Simulation summary

- V₂NbMoO₈ (Pm): DFT (PBE) mean density of states in a window of roughly ±0.4 eV centred on EF 0.505 states/eV per atom, spin polarization around the Fermi energy 53.48 %, max. atomic spin moment ms 1.576 μ_B
- LaBi2 (Cmce), -2% biaxial strain in the (010) plane: DFT (PBEsol) mean density of states in a window of roughly ±0.4 eV centred on EF 0.457 states/eV per atom, strain-induced change in total energy 9.233 meV atom⁻¹, mean in-plane normal stress in the tension-positive convention -2.367 GPa
- Nb₃HfO₈ (Cmmm): r²SCAN+rVV10 mean density of states in a window of roughly ±0.4 eV centred on EF 0.467 states/eV per atom
- InB₅N₄P₂ (P3m1), same cell size and shape as GaB₅N₄P₂: PBE+D3 mean density of states in a window of roughly ±0.4 eV centred on EF 0.297 states/eV per atom